Simulation summary

formula & space group & case & functional & remark & result & lab value \\
\hline
Zn$_{2}$Cd$_{2}$Be$_{3}$Te$_{7}$ & No. 160 & - & MACE-MPA-0+D3(BJ) (machine-learned potential) & - & lowest zone-center optical phonon frequency (negative if imaginary) 17.08 1/cm & - \\
CuNaS & No. 129 & - & LDA & - & lowest zone-center optical phonon frequency (negative if imaginary) 91.07 1/cm & - \\
SnGeO$_{4}$ & No. 65 & at 5 GPa & PBE & - & lowest zone-center optical phonon frequency (negative if imaginary) 102.8 1/cm & - \\
CaSrO4 & I422 & -1.5% uniaxial strain along [001] & vdW-DF2 & - & lowest zone-center optical phonon frequency (negative if imaginary) 170.5 1/cm & - \\
δ-WN & No. 187 & +2.4% uniaxial strain along [1-100] & LDA & - & lowest zone-center optical phonon frequency (negative if imaginary) 463.9 1/cm & - \\
GaTi$_{2}$ & No. 194 & at 7.5 GPa & LDA & - & lowest zone-center optical phonon frequency (negative if imaginary) 111.3 1/cm & - \\
TiAl$_{2}$PbO$_{6}$ & No. 123 & - & SevenNet-l3i5 (machine-learned potential) & - & lowest zone-center optical phonon frequency (negative if imaginary) -376.8 1/cm & - \\
Hf$_{2}$S$_{3}$Se & - & 2D form, +3% uniaxial strain in its plane, at right angles to a shortest lattice vector & r2SCAN & - & lowest zone-center optical phonon frequency (negative if imaginary) 53.20 1/cm & - \\
AlGa$_{2}$As$_{2}$Sb & No. 44 & - & PET-MAD-S 1.6 (machine-learned potential) & - & lowest zone-center optical phonon frequency (negative if imaginary) 67.01 1/cm & - \\
Si$_{2}$GeSn & No. 6 & +4.5% biaxial strain in the (010) plane, other dimensions held & PBE & - & lowest zone-center optical phonon frequency (negative if imaginary) 52.76 1/cm & - \\
LiPtIn2 & Fm-3m & - & PET-OMAD-S (machine-learned potential) & - & lowest zone-center optical phonon frequency (negative if imaginary) 113.8 1/cm & - \\
ZrO$_{2}$ & No. 137 & at 5 GPa & r2SCAN & - & lowest zone-center optical phonon frequency (negative if imaginary) 134.3 1/cm & - \\
wurtzite AlAs & P63mc & -2.4% uniaxial strain along [11-20] & PBEsol & - & lowest zone-center optical phonon frequency (negative if imaginary) 65.28 1/cm; orientationally averaged electronic relative permittivity ε$_{r}$,∞ 9.512 & unstrained AlAs (sphalerite, F-43m): electronic permittivity 8.16 (extrapolated to high frequency) \\
W2SSeTe2 & No. 156 & +3% biaxial strain in the (0001) plane, other dimensions held & r2SCAN+D3(BJ) & - & lowest zone-center optical phonon frequency (negative if imaginary) 19.99 1/cm & - \\
tetragonal GeO$_{2}$ & - & - & optB88-vdW & - & lowest zone-center optical phonon frequency (negative if imaginary) 173.4 1/cm & - \\
TiZrBa$_{2}$O$_{6}$ & No. 225 & at 5 GPa & PBE & doubtful & lowest zone-center optical phonon frequency (negative if imaginary) 112.6 1/cm & - \\
Al$_{2}$NiCo & No. 123 & +1.2% biaxial strain in the (100) plane & PET-OMAD-S (machine-learned potential) & - & lowest zone-center optical phonon frequency (negative if imaginary) 173.7 1/cm & - \\
CuAgPt$_{2}$ & No. 225 & - & PET-OMat-S (machine-learned potential) & - & lowest zone-center optical phonon frequency (negative if imaginary) 96.40 1/cm & - \\
Ta2NbC3 & P-62c & - & PBEsol & - & lowest zone-center optical phonon frequency (negative if imaginary) -120.1 1/cm & - \\
CaB$_{6}$ & No. 221 & - & CHGNet 0.3.0 (machine-learned potential) & - & lowest zone-center optical phonon frequency (negative if imaginary) 91.91 1/cm & - \\
HfSiO4 & I41/amd & +1.2% uniaxial strain along [100] & PBE & - & lowest zone-center optical phonon frequency (negative if imaginary) 146.7 1/cm & - \\
trigonal Te & P3221 & +3.6% uniaxial strain along [0001], other dimensions held & PET-MAD-S 1.6 (machine-learned potential) & - & lowest zone-center optical phonon frequency (negative if imaginary) 76.03 1/cm & - \\
WNbO$_{5}$ & No. 107 & - & SevenNet-l3i5 (machine-learned potential) & - & lowest zone-center optical phonon frequency (negative if imaginary) -210.1 1/cm & - \\
Ga$_{4}$NP$_{3}$ & No. 115 & +4.5% shear strain between [100] and [001] & PBE & - & lowest zone-center optical phonon frequency (negative if imaginary) 83.47 1/cm & - \\